DFT results

- CuPd3O4 (Pnnm, #58), temperature: 300: r2SCAN+U (remark: without scattering by spins) lattice thermal conductivity along the most conductive direction at room temperature (BTE, r2SCAN+U) 56.62 W/mK, r2SCAN+U BTE mean phonon thermal conductivity at room temperature neglecting phonon-isotope scattering 58.87 W/mK, lattice thermal conductivity along the a axis at room temperature from the Boltzmann transport equation with r2SCAN+U 52.32 W/mK, lattice contribution to the thermal conductivity along b at room temperature (Peierls–Boltzmann equation, r2SCAN with a Hubbard U correction) 54.52 W/mK, κph ∥ c (300 K, BTE, r2SCAN with Hubbard U) 56.62 W/mK
- Ca4LuO(BO3)3 (Cm), (010) surface: r2SCAN meta-GGA surface formation energy 2.25 J/m²
- wurtzite BeTe (P63mc): PBEsol, with HSE06's band energies weighted hole mobility μ(m*_DOS/me)^(3/2) 180 cm2/V·s, ab-plane hole mobility μh for tetragonal, trigonal or hexagonal symmetry 950 cm2/V·s
- CaBeGe (I4_1md, #109): r2SCAN meta-GGA lowest Grüneisen coefficient of Brillouin-zone-centre vibrations with frequencies exceeding 50 cm⁻¹ 0.74, Gruneisen parameter of the highest-frequency Gamma-point phonon 1.24, frequency shift per unit pressure of the highest Gamma-point phonon 9.21 cm⁻¹ per GPa, ω_max(Γ) without LO-TO splitting 476 cm^-1, pressure slope dν/dP of the highest-wavenumber Raman band 9.21 cm⁻¹ per GPa, hydrostatic bulk modulus 64 GPa
- PaAsSe (P4/nmm): r2SCAN+rVV10 ρ 9.45 g/cc, energy above the lowest-energy combination of other phases 29 meV atom⁻¹, E_coh per atom 5.53 eV/atom, total DOS at the Fermi energy 0.29 per eV per atom
- LuB (R-3m, #166): r2SCAN+rVV10 formation energy -0.54 eV/atom
- VFe9Co2Si4 (R-3m, #166): DFT (PBEsol) lowest principal resistivity ρ_min at room temperature (phonon scattering only) 20.97 uOhm cm, mean spin polarisation of the phonon-limited current -9 %, unsigned mean current spin polarisation with phonon scattering alone 9 %, phonon-limited current spin polarization P, maximized over direction 11 %
- CaNb3In2 (P4/mmm, #123): r2SCAN meta-GGA formation energy -0.22 eV/atom
- Y3TaInAlSi4 (Pm): r2SCAN meta-GGA atomic volume 19.7 Å^3/atom
- BaCd2As2 (I4/mmm, #139), carriers: both: HSE06 with spin-orbit coupling where it matters, over all directions electron effective mass 0.30 m₀
- RbCd7Tl3In3Sb13 (R3m, #160): r2SCAN+rVV10 ρ 6.41 g/cc, energy above the lowest-energy combination of other phases 36 meV atom⁻¹, E_coh per atom 2.40 eV/atom
- Mg2Ga2TeSeBr4 (R3m, #160): r2SCAN+rVV10 total magnetic moment per atom 0.00 Bohr magnetons per atom
- Mo3Tc2Si3 (Fmmm): r2SCAN with the coupling to phonons electronic heat capacity coefficient calculated with r2SCAN, after any correction for spin-orbit interaction 25.16 mJ/(mol K²)
- Rb2CuOsO6 (I4/mmm): r2SCAN+U elastic shear modulus 41.2 GPa, tensile modulus 104 GPa
- Mg4ZrN4 (P-1, #2): Boltzmann equation in r2SCAN off-diagonal share of the lattice thermal conductivity at room temperature from r2SCAN Boltzmann transport 7.94 %, ratio of κL in the most conductive direction to that in the least conductive at room temperature (Boltzmann transport, r²SCAN) 1.36, κ_lat along the lowest-conductivity axis (T = 300 K, BTE, r²SCAN) 5.93 W/mK, mean phonon Γ/ω at room temperature (r2SCAN BTE) 2.22 %, Tr(κL)/3 at room temperature from DFT (r2SCAN) and the Boltzmann transport equation 6.78 W/mK
- MgBeO2 (I-42d): r2SCAN meta-GGA ε∞ (r2SCAN) 2.92